{"compound": "hexagonal BaSrZr2S6", "space_group": "#187", "system": "at the lattice parameters of BaSrTi2S6", "method": "PBEsol", "mean nearest-neighbour distance [Å]": 2.660, "average distance from the Zr site to its 6 nearest neighbors [Å]": 2.502}
{"compound": "cubic Sb2Si2O7", "space_group": "#227", "method": "SevenNet-0 (machine-learned potential)", "remark": "without LO-TO splitting", "highest phonon wavenumber at q = 0 (without LO–TO splitting) [cm⁻¹]": 711}
{"compound": "rhombohedral ordered SnS0.5Se0.5", "space_group": "#166", "system": "-1% (11-20) biaxial strain", "method": "PET-OMat-S (machine-learned potential)", "energy difference ΔE with respect to the unstrained lattice [meV atom⁻¹]": 1.331, "⟨σ_∥⟩ (tension positive) [GPa]": -0.841}
{"compound": "hexagonal ordered NiSe0.5S0.5", "space_group": "#187", "system": "+3.6% [1-100]/[0001] shear strain", "method": "PET-MAD-S 1.6 (machine-learned potential)", "energy difference ΔE with respect to the unstrained lattice [meV atom⁻¹]": 0.115, "shear stress [GPa]": 0.131}
{"compound": "ilmenite-type ZnSnO3", "space_group": "R-3", "method": "rigid-ion Morse (force field)", "energy per atom referenced to the Cm structure [meV atom⁻¹]": -160.4}
{"compound": "trigonal Ga2AlN2As", "space_group": "#156", "method": "revPBE", "computed band-gap energy [eV]": 0.00}
{"compound": "rhombohedral ordered CaSe0.5Te0.5", "space_group": "#160", "method": "HSE06@PBE", "computed band-gap energy [eV]": 3.23}
{"compound": "SC16 gallium arsenide", "space_group": "#205", "method": "r²SCAN", "remark": "doubtful: it includes the strain energy of another functional's geometry", "heat of formation [eV atom⁻¹]": -0.29, "experiment": "GaAs (F-43m): formation enthalpy = -71 kJ/mol, or -0.368 eV/atom (298 K)"}